Computed values

Crystal; Symmetry; System; Method; Remark; Result
atomic O on CO-precovered Ir(111) (7.8 CO/nm²); -; simulation cell of 1.03 nm² in the surface plane; r2SCAN+rVV10//rev-vdW-DF2; the same calculation in rev-vdW-DF2 missed its lab check on clean surfaces; "formation energy ΔE_f with respect to gaseous H2O and H2 0.67 eV; change in adsorption energy relative to the clean surface (positive = weaker binding) 0.24 eV"
Al substitutional for W at the C11b WSi2 (211) twin boundary; -; one segregated atom for every 0.85 nm² of boundary; r²SCAN; not checked against measurements; lowest segregation energy, referenced to a substitutional site in bulk WSi2 (negative values favour segregation) -1.30 eV
aqueous Si(GeH3)(OH)2-GeH3 + F⁻ reaction (Si–Ge cleavage, SiGe cluster model); -; associative attack at 1 molar etchant, with 6 more water molecules included explicitly; ωB97M-V/C-PCM//B3LYP-D4; "this method missed its lab check; the change with temperature is unreliable; ωB97M-V's barriers for Ge and SiGe are far above those from measured etch rates"; log10 of the per-bond transition state theory rate in s⁻¹ at 80 °C in 1 M etchant 7.6
a single Ta adatom at an A step (with a square microfacet) of Rh(111); -; -; RPBE; "the same calculation in r2SCAN+rVV10 missed its lab check on metal adatoms; the adatom is metastable, as it's lower once it enters or rearranges the surface"; adatom adsorption energy at the lower step edge, referenced to the isolated atom (negative if bound) -8.385 eV
orthorhombic PZO; -; K on the Zr site; HSE; this charge state isn't settled; "nearest-neighbour K–O distance, charge state +3 2.54 Å; K off-site displacement, q = +3 0.38 Å; nearest-neighbour K–O distance, charge state -1 2.46 Å; K off-site displacement, q = -1 0.59 Å; nearest-neighbour K–O distance, charge state -3 2.38 Å; K off-site displacement, q = -3 0.32 Å"
zinc-blende indium phosphide; F-43m, #216; O in an interstitial position, zero net charge; r2SCAN + T-matrix; "not checked against measurements; rough, as an atom is too loosely held to be harmonic"; lowest resonance frequency of phonon scattering from scattering phase shifts, sharp and broad resonances alike 0.90 THz
clean (11-20)-oriented InN surface; -; "reaction Al(CH3)3(g) → Al(CH3)2* + CH3* (dissociative adsorption; Al(CH3)2 goes to the N atom and CH3 to the In atom) at two bonded surface atoms (bare In and bare N), 1.40 nm² slab cell"; rev-vdW-DF2//r2SCAN+rVV10; "r2SCAN+rVV10 missed its lab check on barriers; the saddle covers only part of the step; the saddle may be that of another motion"; "energy barrier measured from the adsorbed state 0.37 eV; E_TS relative to separated reactants -1.94 eV; barrier for the reverse reaction 0.27 eV"
TS4 of Zr-O bond breaking in Zr(OH)3-OZr(OH)3 (ZrO2 cluster model) by HF in water; -; "4 further explicit waters, etchant at 1 mol/L, a path on which the metal first binds the new group; at this point: Zr-O breaks"; ωB97M-V/SMD//B3LYP-D4; -; "Wiberg bond order between the central Zr and the leaving O 0.12; IAO charge on the central Zr atom 1.79 e; IAO atomic charge on the departing O atom -0.70 e"
a-InGaZnO (In:Ga:Zn = 2:1:3); -; "In atom (bonded to 6 O; 2.71 Å from the defect) at interstitial H (charge +1; as a hydroxyl; nearest metals In at 2.5 Å, In at 2.6 Å, Ga at 2.6 Å, Zn at 2.7 Å and In at 2.7 Å)"; r²SCAN; "such values missed their lab check, which had only other elements; a learned potential made the glass"; "¹¹⁵In nuclear quadrupole coupling constant (C_Q) 208 MHz; EFG asymmetry parameter η 0.86"
Ga-Zn-O in the amorphous phase (Ga:Zn at. ratio 1:2); -; "Ga atom (bonded to 5 O; 3.56 Å from the defect) at interstitial H (charge -1; as a hydroxyl; nearest metals Ga at 2.3 Å, Zn at 2.4 Å, Zn at 2.6 Å, Zn at 2.7 Å and Zn at 3.0 Å)"; r²SCAN; "such values missed their lab check; a learned potential made the glass; metals trap two of the electrons, and in HSE06 such forms are almost never as stable as charge +1; includes a lasting rearrangement of the glass"; "C_Q(⁷¹Ga) -24.8 MHz; EFG asymmetry parameter η 0.03"
IGZO (InGaZnO4); P2/m, #10; oxygen divacancy (V(O)–V(O)), Ga and Zn ordered in rows, charge +1, spin 1/2, on the O site with 3 In and 1 Zn at a mean 2.12 Å and the O site with 3 In and 1 Zn at a mean 2.12 Å, about C2h symmetry, nucleus: Ga with 5 O at 1.88 to 2.15 Å, 3.62 Å from the atom with the most spin, mean of 4 alike; r2SCAN on HSE06 geometries; "this charge is never the stable one; the isotropic part lacks core polarization; in a test radical the isotropic part was over 25% off the all-electron value"; "A_iso(⁶⁹Ga) 22.1 MHz; ⁶⁹Ga anisotropic hyperfine parameter b (A∥ = a + 2b) 0.13 MHz"
cubic Y2O3; Ia-3; interstitial Mn, with the pure elements as reservoirs; HSE; "a lower state may be missing; a hybrid suits this metal reservoir poorly; not checked against measurements"; "defect formation energy E^f for a mid-gap Fermi level 1.03 eV; thermodynamically stable charge state at E_F = E_VBM + E_g/2 2 e; formation energy E_f of the defect with charge +4 for a Fermi level at the top of the valence band -7.46 eV; formation energy E_f of the defect with charge +3 for a Fermi level at the top of the valence band -6.38 eV; formation energy E_f of the defect with charge +2 for a Fermi level at the top of the valence band -4.63 eV; formation energy E_f of the defect with charge +1 for a Fermi level at the top of the valence band -0.42 eV"
α-cristobalite SiO2(101) with 4.9 single silanols per nm²; -; "band of the O-H stretch of hydrogen-bonded OH bonded to Ge (the higher in wavenumber of 2 such; one mode per cell) at the reacting site after the step Ge-O-H* + Hf(NMe2)4 → Ge-O-Hf(NMe2)3* + HNMe2 (earlier: GeCl4 binds at O-H and loses Cl as HCl, then H2O replaces the grafted group's Cl with OH, releasing HCl (three times)), 1.6 nm² cell"; rev-vdW-DF2; the product may have lower forms; mean length of the bonds involved in the stretch 0.996 Å
intermediate in the aqueous oxidation of the Si-Si bond of SiH2F-SiH3 (a cluster model of silicon) by H2O2 with NH3; -; "3 further explicit waters, etchant at 1 mol/L, its parts already together, multistep oxidation; at this point: adduct"; B3LYP-D4/C-PCM; -; "silicon–silicon separation along the bond to the leaving group 2.370 Å; length of the new Si-O bond 1.875 Å; entering group–reaction centre–leaving group bond angle 86 °"
reaction Ru(acac)3* → Ru(acac)2* + acac* on Al-terminated RuAl(100) precovered with 4.3 C2H5 per nm²; -; 1.61 nm² cell, acac: acetylacetonate; harmonic transition-state theory on optB88-vdW//rev-vdW-DF2; "the same calculation in rev-vdW-DF2 missed its lab check on clean surfaces' barriers; a lower path may have been missed; only an estimate, as no saddle converged; may be too fast, as any rise to the separated fragments isn't counted"; "log10 of the rate constant of the forward reaction in s⁻¹ at 200 °C -7.1; log10 of the rate constant of the forward reaction in s⁻¹ at 300 °C -3.6; log10 of the rate constant of the forward reaction in s⁻¹ at 400 °C -1.1; log₁₀ of the reaction probability per gas-surface collision at 300 °C, without blocking by the layer -16.5"
gas-phase dissociative ionization e⁻ + SeMe(OtBu) → SeMe + OtBu⁺ (rearranged) + 2 e⁻; -; -; r2SCAN-D4//ωB97X-D3(BJ); not checked against measurements; thermodynamic threshold (T = 0 K) 8.07 eV
a-InGaZnO (In:Ga:Zn = 2:3:1); -; "O atom (neighbours Ga at 1.85 Å (which has 4 O), Ga at 1.91 Å (4 O), In at 2.29 Å (5 O); 1.82 Å from the defect) at an O vacancy (charge +2; the missing O was bonded to 1 In, 2 Ga and 1 Zn; nearest metals Ga at 1.9 Å, Ga at 2.2 Å, Zn at 2.3 Å, In at 2.7 Å and Ga at 3.0 Å), broadening of 1 eV, energy axis shifted so the ZnO peak matches experiment"; r2SCAN with a full core hole; "such values missed their lab check; a learned potential made the glass"; "onset energy of the oxygen K-edge NEXAFS spectrum at the 0.25 Mb level 532.17 eV; O K-edge XAS centroid (528–548 eV) 538.53 eV; location of the 1st of 4 maxima in the O K-edge absorption cross-section 533.6 eV; energy position of oxygen K-edge XANES peak 2 of 4 536.9 eV; photon energy at the 3rd of 4 O K-edge absorption maxima 540.1 eV; location of the 4th of 4 maxima in the O K-edge absorption cross-section 544.4 eV"
reaction Ti(N(CH3)2)3Cp(g) + 2/3 Si3H8(g) → TiSi2(s) + CpH(g) + 3 CH3NCH2(g) + 11/3 H2(g); -; -; RPBE//rev-vdW-DF2; this method missed its lab check, putting depositions too far uphill; "ΔE_rxn (electronic) 2.93 eV; Δ_rG at 200 °C, p_i = 1 bar for every gas -1.45 eV; Δ_rG at 300 °C, p_i = 1 bar for every gas -2.23 eV; Δ_rG at 400 °C, p_i = 1 bar for every gas -3.02 eV"
paratellurite (tellurium dioxide); -; Mn on the Te site; r²SCAN; -; "manganese Bader net charge at a total defect charge of +3 2.08 e; manganese Bader net charge at a total defect charge of +2 2.04 e; manganese Bader net charge at a total defect charge of 0 1.92 e; manganese Bader net charge at a total defect charge of -1 1.77 e; manganese Bader net charge at a total defect charge of -2 1.54 e"
bare β-Si3N4(0001); -; "C atom (in C2H6N; bonded to 3 H and N; 1.7 Å above the adsorbate-free surface's top heavy atom) of reacted Ti(NMe2)4 (split into C6H18N3Ti (on N and Si) and C2H6N (on Si)), coverage 0.67 per nm²"; HSE06 ΔSCF on r2SCAN+rVV10 geometries; "not checked against measurements; the surface is metastable, as it has a lower form; other products may be lower"; ΔBE(C 1s) referenced to C with 3 H neighbors and one N neighbor in gaseous Ti(NMe2)4, 8-atom average -0.47 eV
tungsten (W); Im-3m, #229; ordered alloy with Nb substituting for 1 of 16 W atoms, charge-neutral W15Nb cell with Pm-3m symmetry, uniaxial tensile loading along [100], all other stress components relaxed to zero; r²SCAN; -; "volume change at 1% tensile strain 0.5 %; volume change at 2.5% tensile strain 1.2 %; volume change at 5% tensile strain 2.3 %; volume change at 7.5% tensile strain 3.3 %; volume change at 10% tensile strain 4.2 %; volume change at 12.5% tensile strain 4.9 %"
bare monoclinic HfO2(-111); -; reaction GaEt3 → GaEt2* + Et* (dissociative adsorption), 1.31 nm² cell; RPBE//r2SCAN+rVV10; "r2SCAN+rVV10 missed its lab check on barriers; a lower path may exist"; "energy barrier measured from the adsorbed state 0.40 eV; E_TS relative to separated reactants 0.63 eV; barrier for the reverse reaction 0.11 eV; effective energy barrier (largest climb from any state to any later state on the path) 0.63 eV"
bare Re(0001); -; ordered monolayer of the thiol C6H6S (R-SH → RS* + ½ H2, R = phenyl), 5.08 molecules per nm², 2 per cell; rev-vdW-DF2; this kind of calculation missed its lab check; film thickness from the topmost atom of the uncoated substrate to the topmost atom of the monolayer, ignoring hydrogen 6.4 Å
isolated slab with 6 metal-atom layers built from bulk ferroelectric Pca21 ZrO2 in the (011) orientation; -; polar axis ∥ c, H2O adsorbed on both sides (3 per side per 38 Å² cell), the positive side losing 1 H⁺ per cell to the negative side; LDA on r2SCAN+rVV10 geometries; not checked against measurements; "surface energy per unit area (mean of both faces, relative to the crystal and free H2O at 0 K) -0.49 J/m^2; E − E_ref (ref.: bulk monoclinic P21/c with isolated H2O at 0 K) -154.5 meV per cation"